Crystal	Space group	Case	Functional	Remark	Result
monoclinic HfO2	P21/c	La on Hf's site next to interstitial H, charge +1, spin 1/2, about C1 symmetry, nucleus: Hf with 7 O at 2.02 to 2.47 Å, 2.05 Å from the atom with the most spin	HSE	-	integrated spin magnetization in the atom's Voronoi volume -0.014 electrons; atomic s spin population ρs (PAW sphere) -0.001 electrons; p-projected spin magnetization within the atom's PAW sphere -0.001 electrons; d-projected spin magnetization within the atom's PAW sphere -0.013 electrons
amorphous multicomponent oxide with In, Ga and Zn cations in a mole ratio of 4:2:3	-	Zn atom (bonded to 4 O; to 5 O without the defect; 2.29 Å from the defect) at an O vacancy (charge +2; the missing O was bonded to 2 In and 2 Zn; nearest metals In at 2.2 Å, Zn at 2.3 Å, Zn at 2.4 Å, In at 2.5 Å and In at 3.4 Å)	HSE06 on r2SCAN geometries	such values missed their lab check; a learned potential made the glass	nuclear quadrupole coupling constant C_Q of ⁶⁷Zn 28.3 MHz
cyclo[CCCH(O)CHCH]* + * → cyclo[CCCCH(O)CH]* + H* over Ru(10-15)	-	-	rev-vdW-DF2	not checked against measurements	ΔE of reaction with adsorbates at infinite separation 0.05 eV
gas-phase reaction WCl5(NEt2) → WCl5 + NEt2	-	-	r2SCAN-D4//PBE0-D3(BJ)	not checked against measurements; spin-orbit coupling is treated only roughly	BDE_298 205.4 kJ/mol
tetragonal (P42/nmc) HfO2 with Er on 6.25% of the cation sites and compensating vacancies on 1.56% of the O sites	-	stress-free, one quasi-random Hf30Er2O63 cell	HSE	not checked against measurements; the tetragonal cell is distorted, and is tetragonal only on average	shortest pseudocubic lattice parameter 5.080 Å; middle pseudocubic lattice parameter 5.100 Å; longest cell edge in the pseudocubic setting 5.179 Å
2H-WS2	-	interstitial Fe	HSE	a lower state may be missing; less sure for a partly filled d or f shell; a charge may not be stable; this method missed its lab check	E(+2/+1) - E_VBM 0.22 eV; E_CBM - E(+2/+1) 1.37 eV
wet-etch step in which aqueous F⁻ breaks the Si-O bond of the SiO2 cluster model Si(OSiH3)2F-OSiH3	-	3 additional explicit water molecules, 1 M etchant, associative pathway, not the lowest path found	r2SCAN-D4/SMD//B3LYP-D4	this method missed its lab check	largest free energy barrier at 25 °C measured from the reactants or any preceding minimum 61.3 kJ/mol
gas-phase dissociative electron attachment e⁻ + TeMeBr → TeMe + Br⁻	-	-	CCSD(T)//ωB97X-D3(BJ)	not checked against measurements	minimum energy thermochemically required for the reaction at 0 K -1.15 eV
amorphous multicomponent oxide with In, Ga and Zn cations in a mole ratio of 2:2:1	-	O atom (bonded to 1 In and 2 Zn; 3.29 Å from the defect) at interstitial H (charge -1; as H on metal; nearest metals Zn at 1.6 Å, In at 2.1 Å, Ga at 2.7 Å, In at 2.8 Å and In at 3.3 Å)	LAK on r2SCAN geometries	such values missed their lab check; a learned potential made the glass; usually not the lowest form at this charge; includes a lasting rearrangement of the glass	C_Q(¹⁷O) 3.69 MHz
NO adsorbate on a hydroxylated monoclinic ZrO2(-111) surface with a bridging OH coverage of 4.5 per nm²	-	intact molecule, surface coverage 0.75 nm^-2	r2SCAN+rVV10	not checked against measurements	electronic adsorption energy ΔE_ads, exothermic negative -0.51 eV
otherwise H-saturated Si(001)(2×1)	-	reaction GeH3* + H* → GeH2* + H2(g) (elimination from an adsorbed fragment; the group's H leaves with the other site's H) at neighbouring atoms of two dimers in one row (Ge-GeH3 and Ge-H), lateral cell area of 2.36 nm²	transition-state theory on r2SCAN+rVV10	not checked against measurements	log10 of the rate constant in s⁻¹ at 400 °C -1.4; log10 of the rate constant in s⁻¹ at 600 °C 2.3; log10 of the rate constant in s⁻¹ at 800 °C 4.7; log10 of the rate constant in s⁻¹ at 1000 °C 6.3
amorphous InGaZnO4 of low density (5.24 g/cm³)	-	O atom (neighbours Zn at 1.90 Å (which has 3 O), Ga at 1.96 Å (5 O), In at 2.23 Å (5 O), In at 2.49 Å (5 O); 3.26 Å from the defect) at an O vacancy (charge +2; the missing O was bonded to 1 Ga and 2 Zn; nearest metals Zn at 2.1 Å, Zn at 3.1 Å, Zn at 3.3 Å, Zn at 3.4 Å and In at 3.4 Å), 1 eV broadening, energy scale calibrated to ZnO's measured peak	r2SCAN with half a core hole	such values missed their lab check; a learned potential made the glass; includes a lasting rearrangement of the glass	O K-edge onset energy (σ = 0.25 Mb) 531.28 eV; O K-edge XAS intensity-weighted average energy (IWAE, 528–548 eV) 538.71 eV; O K-edge XAS peak position (1st of 2 peaks) 534.5 eV; absorption peak position E_peak at the O K edge (peak 2 of 2) 538.5 eV
SiClOC(CH3)(CHC(CH3)(O))/CoSi2(110) (Co/Si termination)	-	-	optB88-vdW//rev-vdW-DF2	the same calculation in rev-vdW-DF2 missed its lab check	E_f vs. CH4(g), H2O(g), SiH4(g), HCl(g) and H2(g) 1.85 eV
substitutional Cl on the O site in amorphous In-Ga-O (In:Ga = 1:5)	-	on a host O site, original nearest neighbours Ga (1.87 Å), Ga (1.89 Å) and In (2.13 Å)	HISS	a learned potential made the glass; not checked against measurements; one site in one model; includes a lasting rearrangement of the glass	reaction energy Er for occupying the vacant O site from ½Cl2 (charge state going from 0 to +1, electron chemical potential at the CBM, negative if downhill) -1.62 eV
quartz (SiO2)	No. 154	substitutional Pb impurity at the Si site	DD-RSH-CAM	-	distance between Pb and its nearest neighbor O in the +2 charge state 1.96 Å; off-center displacement of Pb (charge state +2) 1.54 Å; distance between Pb and its nearest neighbor O in the +1 charge state 1.92 Å; off-center displacement of Pb (charge state +1) 0.68 Å; distance between Pb and its nearest neighbor O in the 0 charge state 1.97 Å; off-center displacement of Pb (charge state 0) 0.14 Å
(111) face of bare gold	-	ordered monolayer of the thiol C12H10S (R-SH → RS* + ½ H2, R = biphenyl-4-yl), 3.43 molecules/nm², 1 per cell	r2SCAN+rVV10 on rev-vdW-DF2 geometries	not checked against measurements; without the metal adatoms that real thiolates bind; without the herringbone reconstruction	monolayer formation energy per molecule from the uncoated substrate and the vapor (negative values favorable) -1.45 eV
periodic stack of TiO2 and GeO2 (001) layers sharing one rutile lattice	-	3/1 periodicity in cation planes, stress-free lattice of Amm2 symmetry, a ≤ b taken along the ideal rutile axes	PBEsol on r2SCAN+rVV10 geometries	not checked against measurements	average BEC of O along a -2.78 e; avg. O Born effective charge (BEC, bb component) -2.78 e; site-averaged BEC of O along c -3.33 e
CaF2	Fm-3m	B on Ca's site, in the growth that favours it most, with chemical potentials relative to the elements of 0 eV for B and -4.27 eV for Ca	r2SCAN with HSE06 band edges	not checked against measurements	formation energy at the VBM for charge state +1 -3.34 eV; formation energy at the VBM for charge state -1 10.95 eV; formation energy at the VBM for charge state -2 19.26 eV; E_form (EF at midgap) 1.39 eV
amorphous MoO3 with 4.1 OH per nm² (a model of molybdenum's native oxide)	-	reaction O-H* + HfCl4 → O-HfCl3* + HCl at a full inhibitor layer of (dimethylamino)trimethylsilane (bound by SiMe3(NMe2) + H* → SiC3H9* + C2H7N; 2.7 per nm²), 1.46 nm² cell, gas at 10 Pa	transition-state theory on r2SCAN+rVV10	not checked against measurements; a surface atom is drawn up, over an unknown barrier; from a constrained structure, not a true saddle; one patch of a glass that a learned potential made; the products lie above the transition state; with estimated vibrations	Arrhenius Ea of the reaction from the adsorbed state at 250 °C 0.55 eV; log₁₀ of the Arrhenius prefactor for the surface reaction starting from the adsorbed state, in s⁻¹, at 250 °C 13.1; log10 k_fwd (k_fwd in s⁻¹, adsorbed reactant) at 250 °C 7.9; log10 of the reactive sticking probability at 250 °C -3.7
Σ51 (117)[1-10] symmetric tilt grain boundary in diamond-cubic Ge	-	-	HSE	not checked against measurements; may not be converged; may depend on the cell's size	separation energy 1.74 J/m²
2H-MoS2	No. 194	substitutional Au impurity at the Mo site	r2SCAN+rVV10	the spin is unsure; a lower state may be missing	unpaired-spin count for q = -2 1; m_loc(Au), q = -2, PAW-sphere projection 0.07 Bohr magnetons
amorphous multicomponent oxide with In, Ga and Zn cations in a mole ratio of 1:1:4	-	Zn atom (neighbours O at 1.86, 1.90 and 2.01 Å; nearest metal Zn at 2.76 Å; 1.89 Å from the defect) at an O vacancy (charge +1; the missing O was bonded to 1 In and 3 Zn; nearest metals Zn at 1.7 Å, Zn at 1.7 Å, Zn at 1.9 Å, In at 2.4 Å and Ga at 3.6 Å)	HSE06 on r2SCAN geometries	not checked against measurements; a learned potential made the glass; the isotropic part lacks core polarization; this form is never the stable one in HSE06	isotropic value of the ⁶⁷Zn hyperfine A tensor 36.5 MHz; principal ⁶⁷Zn hyperfine coupling constant of smallest magnitude 25.8 MHz; ⁶⁷Zn hyperfine principal value (intermediate in magnitude) 35.5 MHz; principal ⁶⁷Zn hyperfine coupling constant of largest magnitude 48.3 MHz
amorphous Si2N2O with 1.7 NH2, 3.4 OH and 3.4 NH per nm²	-	reaction N-H* + MoOCl4 → N-MoOCl3* + HCl, 1.18 nm² cell	rev-vdW-DF2//r2SCAN+rVV10	not checked against measurements; its edge-sharing tetrahedra may be unusually reactive; one patch of a glass that a learned potential made; other bonds change too; the slab has a lower form	reaction energy to the adsorbed products, relative to the separated reactants -0.29 eV; reaction energy to the fully separated products, referenced to the separated reactants -0.03 eV; ΔE_des (gaseous product) 0.26 eV
orthorhombic DyAlO3	-	-	HSE06 on r2SCAN+rVV10 geometries	4f levels left out	calculated energy gap 7.4 eV
corundum (Al2O3)	-	substitutional Sn impurity at the Al site, charge 0, spin 1/2, about C3 symmetry, nucleus: Al with 6 O at 1.85 to 1.97 Å, 3.67 Å from the atom with the most spin, mean of 3 alike	r2SCAN on HSE06 geometries	this charge is never the stable one	²⁷Al nuclear quadrupole coupling constant (NQCC) 2.16 MHz; integrated spin magnetization in the atom's Voronoi volume 0.001 electrons
4H-SiC	-	substitutional Ba impurity at the Si site, 4H phase, silicon k position, q = -2, 1×10²⁶ defects/m³, no scattering by free electrons or holes	HSE06 (partly with r2SCAN force constants) + T-matrix and Boltzmann transport	the same calculation in r2SCAN missed its lab check on dopants that give free carriers; the defect's scattering is probably a little low; from a small supercell, whose images affect the defect strongly	average phonon-defect scattering rate at 2 THz due to force-constant changes only 0.75 ns⁻¹; average phonon-defect scattering rate at 3 THz due to force-constant changes only 4.6 ns⁻¹; average phonon-defect scattering rate at 4 THz due to force-constant changes only 32 ns⁻¹; average phonon-defect scattering rate at 6 THz due to force-constant changes only 290 ns⁻¹; average phonon-defect scattering rate at 8 THz due to force-constant changes only 160 ns⁻¹; average phonon-defect scattering rate at 12 THz due to force-constant changes only 98 ns⁻¹
bixbyite In2O3	-	substitutional Cr impurity at the In site, ground-state structure at each charge state q	HSE	the supercell may bias an open shell's anisotropy; not checked against measurements	lowest (most negative or least positive) strain derivative of the formation energy among defect orientations, (001) biaxial tension, charge state +1, Fermi level at the valence band maximum 105 meV/%; largest (most positive) strain derivative of the formation energy among defect orientations, (001) biaxial tension, charge state +1, Fermi level at the valence band maximum 120 meV/%; lowest slope of formation energy vs. tensile strain among defect orientations, uniaxial stress along [110], charge +1, Fermi level at the valence band maximum 32 meV/%; max ∂E_form/∂ε for [110] uniaxial stress, tension positive, maximum taken over orientations, charge state q = +1, εF = VBM 40 meV/%
*MoHO2I → *MoO2I + *H over Mo(110)	-	-	harmonic transition-state theory on RPBE//rev-vdW-DF2	-	log10 of the rate constant of the forward reaction in s⁻¹ at 200 °C 9.6; log10 of the rate constant of the forward reaction in s⁻¹ at 300 °C 10.2; log10 of the rate constant of the forward reaction in s⁻¹ at 400 °C 10.7
gas-phase reaction Si(SiH3)(OMe)3 → Si(SiH3)(OMe)2 + OMe	-	-	a collision-limit estimate on ωB97M-V//PBE0-D3(BJ)	not checked against measurements	log10 of the upper-bound first-order rate constant (s⁻¹) in the high-pressure limit at 200 °C -34.6; log10 of the upper-bound first-order rate constant (s⁻¹) in the high-pressure limit at 300 °C -25.2; log10 of the upper-bound first-order rate constant (s⁻¹) in the high-pressure limit at 400 °C -18.5
Os2Al3	No. 139	Al lattice sites left vacant at random, 6.0 defects per 100 lattice sites, i.e. 10% of the Al sublattice	GGA-PBEsol	-	minimum interatomic distance r_min for Os-Os pairs 2.39 Å; shortest Os–Al distance 2.45 Å; minimum interatomic distance r_min for Al-Al pairs 2.55 Å
shorted SrVO3(001)/KNbO3(001)/SrVO3(001) MFM stack (tetragonal P4mm ferroelectric, VO2 electrode termination)	-	17 cation planes thick, ending in KO, cubic perovskite SrVO3 strained to fit the film, abrupt single-domain model, planes counted from the interface that the polarization points away from	r2SCAN+rVV10	not checked against measurements	plane-resolved DOS at E = EF in cation plane no. 7 2e-05 per eV per cation; plane-resolved DOS at E = EF in cation plane no. 8 0.00059 per eV per cation; plane-resolved DOS at E = EF in cation plane no. 9 1.8e-05 per eV per cation; plane-resolved DOS at E = EF in cation plane no. 10 0.0016 per eV per cation; plane-resolved DOS at E = EF in cation plane no. 11 4.7e-05 per eV per cation; plane-resolved DOS at E = EF in cation plane no. 12 0.0053 per eV per cation
slab model of the tetragonal Hf0.5Zr0.5O2 (112) surface (P42/nmc, free-standing, 4 cation layers)	-	orientation given in the axes of a 3.6 × 3.6 × 5.2 Å cell, Hf planes alternating with Zr planes, both faces clean	r2SCAN+rVV10	not checked against measurements; the film left that phase as it relaxed, and what it became depends on the search; the k-mesh can miss a band edge	ionization energy averaged over both surfaces 5.70 eV; EA (average of both surfaces) 1.91 eV; calculated energy gap (counting any surface states) 3.8 eV